First-principles data

| compound | space group | case | method | remark | result |
|---|---|---|---|---|---|
| tungsten molybdenum vanadium telluride WMo2VTe8 | Pm, monoclinic | -1% (001) biaxial strain | PBE | - | calculated band gap 0.00 eV |
| lithium magnesium bromide Li6MgBr8 | Fm-3m, cubic | in the Li6MgCl8 lattice | PBEsol | - | calculated smallest direct gap 4.822 eV |
| antiperovskite Co3ZnN | - | - | MACE-MPA-0 (machine-learned potential) | without LO-TO splitting | highest zone-center phonon frequency 447 cm⁻¹ |
| indium lead telluride InPb4Te5 | I4/mmm, tetragonal | - | GFN1-xTB (tight binding) | - | volume 29.3 Å³ per atom |